When orthorhombic Cu2 Lu1 O2 S1 Sc1 Se1 in Imm2 is calculated with DSH, the calculated bandgap is 2.8 eV.
When a neutral Sb-on-Fe antisite in BaFe4Sb12 in Im-3 (34-atom cell, from the pure elements) is calculated with r²SCAN, the formation energy E_f is 1.2 eV.
We ran HISS on rhombohedral Al1 Ta6 Ti8 in R-3 and found that its electronic density of states near the Fermi level (within about 0.4 eV) is 0.836 states/eV per atom.
When bulk Y2O3 (Ia-3) is measured, the band gap is 5.6 eV (approximate value). We ran HSEsol on the (001) surface of Gd2S3-type Y2O3 in Pnma (12.8 Å film) and found that its calculated direct band gap is 4.028 eV.
We ran MACE-MPA-0 (machine-learned potential) on a neutral Ga vacancy in IrZnGa in P-62m (27-atom cell, from the pure elements) and found that its formation energy E_f is 1.7 eV.
We ran MGGAC on a two-dimensional structure of trigonal Cd2 H2 O3 in P-3m1 (1-layer) and found that its ionization potential is 4.2 eV.
When the (100) surface of CsGaBr4 in Pnma (12.2 Å film) is calculated with TASK, the conduction band minimum below the vacuum level is 2.2 eV.
We ran HSE on P(O) in hexagonal Al1 B1 Ba1 F2 O3 in P-62c (1 in every 18 substituted) and found that its substitution energy is 7.7 eV.
When MgAg2GeS4 in I-4 is calculated with HSE (remark: doubtful), the hole effective mass m_h* harmonically averaged over directions is 0.872 m_0.
When triclinic Cs1 Se3 in P-1 is calculated with HSE, the formation energy per atom is -0.6 eV/atom.
When the (11-20) face of rhombohedral C1 Ti1 V1 in R3m (slab thickness = 7.5 Å) is calculated with v2-sregTM, the E_vac − E_F is 3.3 eV.
We ran r²SCAN on Sn substituting for Al (site 3 of 4) in GaAl2N2P in P1 (1 in 8) and found that its substitution energy is 3.3 eV.